Relaxed structures from a DFT study of Mg on C's site next to O on C's site in C (Fd-3m)

They can include metastable forms, forms that only their symmetry keeps from distorting, and reference structures, such as a clean host or a free molecule. Many lattices were held, and may come from another functional. Learned potentials proposed many of the starting structures, and made any amorphous part.

A supercell with the defect (214 C, 1 Mg and 1 O atoms, charge -1, net moment 1 μB), relaxed in HSE06:
216
Lattice="0 0 10.6793 0 -10.6793 0 10.6793 0 0" pbc="T T T"
C 4.006 -10.234 0.447
C 2.254 -8.421 0.447
C 0.447 -6.669 0.447
C 4.014 -6.667 0.448
C 2.231 -4.899 0.447
C 5.778 -4.897 0.447
C 9.341 -4.905 0.448
C 0.45 -3.149 0.45
C 4.003 -3.114 0.445
C 7.546 -3.143 0.443
C 2.219 -1.331 0.437
C 5.784 -1.335 0.443
C 7.537 -10.208 0.471
C 5.778 -8.453 0.452
C 9.314 -8.403 0.486
C 7.557 -6.665 0.453
C 9.322 -1.483 0.463
C 0.594 -10.034 0.593
C 3.125 -9.336 1.339
C 4.896 -7.562 1.34
C 1.342 -7.548 1.341
C 3.12 -5.783 1.338
C 6.669 -5.782 1.34
C 10.235 -5.783 1.343
C 1.34 -4.017 1.34
C 4.893 -4.003 1.336
C 8.448 -4.02 1.34
C 3.109 -2.222 1.334
C 6.672 -2.23 1.33
C 1.343 -0.417 1.342
C 4.892 -0.446 1.338
C 8.473 -0.444 1.312
C 6.647 -9.353 1.369
C 10.238 -9.298 1.359
C 8.457 -7.525 1.373
C 10.228 -2.282 1.365
C 2.243 -10.23 2.243
C 5.77 -10.233 2.243
C 9.357 -10.232 2.217
C 4.009 -8.452 2.231
C 7.561 -8.45 2.238
C 2.23 -6.668 2.23
C 5.785 -6.675 2.229
C 9.341 -6.653 2.25
C 0.448 -4.899 2.23
C 4.006 -4.893 2.227
C 7.559 -4.899 2.231
C 2.224 -3.114 2.223
C 5.783 -3.115 2.225
C 9.342 -3.143 2.244
C 0.438 -1.331 2.218
C 4.003 -1.335 2.225
C 7.574 -1.342 2.215
C 0.447 -8.421 2.253
C 1.339 -9.336 3.124
C 4.891 -9.346 3.126
C 8.456 -9.345 3.114
C 3.118 -7.563 3.117
C 6.674 -7.564 3.123
C 10.236 -7.546 3.134
C 1.339 -5.783 3.12
C 4.896 -5.785 3.117
C 8.454 -5.777 3.128
C 3.116 -4.003 3.115
C 6.672 -4.006 3.115
C 10.234 -4.015 3.124
C 1.334 -2.222 3.109
C 4.894 -2.226 3.113
C 8.455 -2.232 3.116
C 3.122 -0.443 3.122
C 6.677 -0.446 3.112
C 10.235 -0.444 3.112
C 0.447 -10.234 4.005
C 4.008 -10.234 4.007
C 7.568 -10.237 4.004
C 2.231 -8.451 4.009
C 5.786 -8.455 4.01
C 9.347 -8.454 4.008
C 0.449 -6.667 4.013
C 4.008 -6.675 4.007
C 7.564 -6.676 4.01
C 2.227 -4.893 4.006
C 5.784 -4.897 4.006
C 9.344 -4.896 4.008
C 0.446 -3.114 4.002
C 4.005 -3.115 4.004
C 7.561 -3.119 4.003
C 2.225 -1.334 4.002
C 5.785 -1.339 4.001
C 9.344 -1.336 4.002
C 3.126 -9.346 4.891
C 6.676 -9.348 4.896
C 10.237 -9.346 4.895
C 1.34 -7.562 4.895
C 4.899 -7.566 4.898
C 8.456 -7.567 4.896
C 3.117 -5.785 4.895
C 6.675 -5.788 4.897
C 10.235 -5.778 4.89
C 1.336 -4.003 4.892
C 4.894 -4.006 4.894
C 8.454 -4.014 4.888
C 3.113 -2.225 4.893
C 6.672 -2.229 4.891
C 10.234 -2.228 4.89
C 1.339 -0.446 4.892
C 4.891 -0.446 4.891
C 8.455 -0.448 4.893
C 2.243 -10.233 5.769
C 5.776 -10.241 5.775
C 9.346 -10.238 5.787
C 0.452 -8.453 5.777
C 4.011 -8.455 5.785
C 7.571 -8.462 5.79
C 2.23 -6.675 5.785
C 5.788 -6.679 5.787
C 9.349 -6.664 5.77
C 0.448 -4.897 5.777
C 4.007 -4.897 5.784
C 7.563 -4.9 5.783
C 2.225 -3.115 5.782
C 5.783 -3.118 5.783
C 9.341 -3.134 5.766
C 0.443 -1.335 5.784
C 4.002 -1.339 5.785
C 7.561 -1.343 5.776
C 1.369 -9.353 6.646
C 10.232 -7.54 6.648
C 8.457 -2.258 6.644
C 8.464 -9.353 6.682
C 4.896 -9.348 6.675
C 3.124 -7.564 6.673
C 6.679 -7.572 6.679
C 1.34 -5.782 6.669
C 4.897 -5.789 6.674
C 8.454 -5.791 6.67
C 3.116 -4.006 6.672
C 6.671 -4.013 6.671
C 10.233 -4.02 6.66
C 1.331 -2.23 6.672
C 4.891 -2.229 6.672
C 3.113 -0.446 6.676
C 6.656 -0.444 6.656
C 10.232 -0.447 6.674
C 0.472 -10.208 7.536
C 9.375 -8.432 7.544
C 0.444 -3.142 7.545
C 9.318 -1.372 7.536
C 7.555 -10.266 7.555
C 4.004 -10.237 7.567
C 5.791 -8.462 7.57
C 2.238 -8.45 7.56
C 0.454 -6.665 7.557
C 4.011 -6.676 7.563
C 7.568 -6.683 7.567
C 2.232 -4.898 7.559
C 5.783 -4.9 7.562
C 9.343 -4.906 7.557
C 4.004 -3.119 7.561
C 7.557 -3.131 7.557
C 2.215 -1.342 7.573
C 5.777 -1.343 7.56
C 10.403 -9.186 8.304
C 8.343 -0.585 8.343
C 10.236 -5.788 8.45
C 1.34 -4.02 8.447
C 8.446 -4.026 8.445
C 10.222 -2.282 8.421
C 6.682 -9.353 8.463
C 3.114 -9.345 8.456
C 4.896 -7.567 8.455
C 8.461 -7.569 8.46
C 1.374 -7.525 8.457
C 3.128 -5.777 8.453
C 6.67 -5.791 8.453
C 4.888 -4.014 8.454
C 6.645 -2.258 8.457
C 3.116 -2.232 8.454
C 1.313 -0.443 8.473
C 4.893 -0.448 8.454
C 5.787 -10.238 9.345
C 4.008 -8.454 9.347
C 0.487 -8.403 9.313
C 2.251 -6.653 9.341
C 5.77 -6.664 9.349
C 9.345 -6.675 9.344
C 0.448 -4.905 9.341
C 4.008 -4.896 9.343
C 7.558 -4.906 9.342
C 9.334 -3.154 9.333
C 2.245 -3.143 9.341
C 5.766 -3.134 9.34
C 0.464 -1.483 9.321
C 7.536 -1.372 9.317
C 4.003 -1.336 9.344
C 2.218 -10.232 9.357
C 7.544 -8.432 9.374
Mg 9.48 -10.258 9.479
C 1.36 -9.298 10.237
C 4.895 -9.346 10.237
C 10.235 -7.553 10.234
C 3.135 -7.546 10.236
C 6.649 -7.54 10.231
C 1.343 -5.783 10.234
C 4.891 -5.778 10.235
C 8.45 -5.788 10.236
C 3.124 -4.015 10.234
C 6.661 -4.021 10.233
C 10.233 -4.027 10.233
C 1.366 -2.282 10.228
C 8.422 -2.282 10.222
C 4.89 -2.228 10.234
C 3.113 -0.444 10.235
C 6.674 -0.447 10.232
O 10.301 -0.891 10.301
C 8.305 -9.186 10.402
